Calculated properties

[r2SCAN] Li4SrIn4Ge4 in P-3m1, (0001) surface: surface energy = 0.50 J/m²